Computed values

PBE gives VTa (P-3m1, No. 164) a formation energy of 0.4 eV/atom.
PBEsol predicts that MnFePtAl (F-43m, No. 216) has a formation energy of -0.4 eV/atom.
PBE+D3(BJ) predicts that AuGaSSe (R3m, No. 160) has a formation energy of -0.3 eV/atom.
revPBE predicts that SnSi2CGe2 (P3m1) has a formation energy of 0.3 eV/atom.
rev-vdW-DF2 predicts that WMoO6 (P21/m) has a formation energy of -2.1 eV/atom.
LDA predicts that LiSc (P4/mmm, No. 123) (remark: doubtful: it includes the strain energy of another functional's geometry) has a formation energy of 0.1 eV/atom.
r²SCAN+D3(BJ)-ATM predicts that rock-salt TaC (Fm-3m) has a formation energy of -0.7 eV/atom. Experiment gives it a formation enthalpy of -146.5 kJ/mol (298 K).
r²SCAN+rVV10 predicts that BaSrTiSnO6 (I-4) (remark: doubtful: it includes the strain energy of another functional's geometry) has a formation energy of -3.1 eV/atom.